Calculated properties

Al2Si2O7 (C2/c); r2SCAN; formation enthalpy: -3.15 eV per atom [measured: Al2Si2O7 (phase not stated): formation enthalpy = -767.5 kcal/mol, or -3.026 eV/atom (298 K)]